Simulation summary

compound  symmetry  method  remark  result  measured
V2CoNi2Si4  No. 107  MACE-MPA-0 (machine-learned potential)  -  elastic stiffness coefficient c44 43.98 GPa; Poisson's ratio (Voigt–Reuss–Hill average) 0.374; polycrystalline longitudinal sound velocity 6.101 km s⁻¹; polycrystalline transverse sound velocity 2.739 km s⁻¹; θD from elastic constants 384.7 K  -
MgZnPbMnO6  No. 146  PET-OMat-S+D3(BJ) (machine-learned potential)  -  elastic stiffness coefficient c44 69.51 GPa; highest phonon frequency at q = 0 for the cell used in the calculation 596.9 cm⁻¹; excess enthalpy over a mechanical mixture of R3 Mg2PbMnO6 and R3 Zn2PbMnO6 6.849 meV per atom; Poisson's ratio (Voigt–Reuss–Hill average) 0.307; polycrystalline longitudinal sound velocity 6.075 km s⁻¹; polycrystalline transverse sound velocity 3.204 km s⁻¹  -
MgAg2Cu  No. 139  EAM (force field)  -  elastic stiffness coefficient c44 39.21 GPa; Poisson's ratio (Voigt–Reuss–Hill average) 0.411; polycrystalline longitudinal sound velocity 4.099 km s⁻¹; polycrystalline transverse sound velocity 1.592 km s⁻¹; θD from elastic constants 208.8 K  -
InNiBi  F-43m  PBEsol  -  elastic stiffness coefficient c44 22.01 GPa; Poisson's ratio (Voigt–Reuss–Hill average) 0.346; polycrystalline longitudinal sound velocity 3.518 km s⁻¹; polycrystalline transverse sound velocity 1.706 km s⁻¹; θD from elastic constants 206.0 K  -
TaNb5W2  No. 139  PET-MAD-S 1.6 (machine-learned potential)  -  elastic stiffness coefficient c44 42.08 GPa; Poisson's ratio (Voigt–Reuss–Hill average) 0.363; polycrystalline longitudinal sound velocity 4.016 km s⁻¹; polycrystalline transverse sound velocity 1.865 km s⁻¹; θD from elastic constants 240.2 K  -
Ba2ScO4  No. 139  MACE-MPA-0 (machine-learned potential)  -  elastic stiffness coefficient c44 31.02 GPa; Poisson's ratio (Voigt–Reuss–Hill average) 0.302; polycrystalline longitudinal sound velocity 5.049 km s⁻¹; polycrystalline transverse sound velocity 2.689 km s⁻¹; θD from elastic constants 347.7 K  -
ScCr2Ga4  No. 139  MACE-MPA-0 (machine-learned potential)  -  elastic stiffness coefficient c44 56.64 GPa; Poisson's ratio (Voigt–Reuss–Hill average) 0.263; polycrystalline longitudinal sound velocity 5.246 km s⁻¹; polycrystalline transverse sound velocity 2.974 km s⁻¹; θD from elastic constants 400.3 K  -
LiCu4Zn4  No. 139  SevenNet-0 (machine-learned potential)  -  elastic stiffness coefficient c44 21.32 GPa; highest phonon frequency at q = 0 for the cell used in the calculation 311.8 cm⁻¹; Poisson's ratio (Voigt–Reuss–Hill average) 0.414; polycrystalline longitudinal sound velocity 3.668 km s⁻¹; polycrystalline transverse sound velocity 1.403 km s⁻¹; θD from elastic constants 201.6 K  -
MgCd2S2Te  P3m1  PBEsol  -  elastic stiffness coefficient c44 12.22 GPa; Poisson's ratio (Voigt–Reuss–Hill average) 0.360; polycrystalline longitudinal sound velocity 3.956 km s⁻¹; polycrystalline transverse sound velocity 1.851 km s⁻¹; θD from elastic constants 206.8 K  -
Co2AgAl4  R3m  EAM (force field)  doubtful: it relaxed to a cell whose proportions differ from the given one's by over 8%  elastic stiffness coefficient c44 38.13 GPa; Poisson's ratio (Voigt–Reuss–Hill average) 0.320; polycrystalline longitudinal sound velocity 5.489 km s⁻¹; polycrystalline transverse sound velocity 2.825 km s⁻¹; θD from elastic constants 381.4 K  -
Ge3SSe5  No. 157  PET-MAD-S 1.6+D3(BJ) (machine-learned potential)  -  elastic stiffness coefficient c44 9.49 GPa; highest phonon frequency at q = 0 for the cell used in the calculation 327.1 cm⁻¹; Poisson's ratio (Voigt–Reuss–Hill average) 0.315  -
CdSiP2 chalcopyrite  -  r²SCAN  -  elastic stiffness coefficient c44 58.57 GPa; Poisson's ratio (Voigt–Reuss–Hill average) 0.280; polycrystalline longitudinal sound velocity 5.967 km s⁻¹; polycrystalline transverse sound velocity 3.296 km s⁻¹; θD from elastic constants 394.9 K  Debye temperature 282 K (chalcopyrite)
WCr4  I4/m  MACE-MPA-0 (machine-learned potential)  -  elastic stiffness coefficient c44 84.16 GPa; Poisson's ratio (Voigt–Reuss–Hill average) 0.319; polycrystalline longitudinal sound velocity 6.285 km s⁻¹; polycrystalline transverse sound velocity 3.241 km s⁻¹; θD from elastic constants 461.6 K  -
RbAgHgSe2  No. 119  HSE06  -  elastic stiffness coefficient c44 5.99 GPa; Poisson's ratio (Voigt–Reuss–Hill average) 0.324; polycrystalline longitudinal sound velocity 2.384 km s⁻¹; polycrystalline transverse sound velocity 1.217 km s⁻¹; θD from elastic constants 133.2 K  -
Mg4HfZrTi2O12  No. 146  SevenNet-0+D3(BJ) (machine-learned potential)  -  elastic stiffness coefficient c44 72.51 GPa; highest phonon frequency at q = 0 for the cell used in the calculation 749.9 cm⁻¹; excess enthalpy over a mechanical mixture of R3 Mg2ZrTiO6 and R3 Mg2HfTiO6 0.413 meV per atom; Poisson's ratio (Voigt–Reuss–Hill average) 0.305; polycrystalline longitudinal sound velocity 7.277 km s⁻¹; polycrystalline transverse sound velocity 3.853 km s⁻¹  -
CoNi4Cu  No. 123  EAM (force field)  -  elastic stiffness coefficient c44 115.4 GPa; Poisson's ratio (Voigt–Reuss–Hill average) 0.298; polycrystalline longitudinal sound velocity 5.543 km s⁻¹; polycrystalline transverse sound velocity 2.974 km s⁻¹; θD from elastic constants 443.4 K  -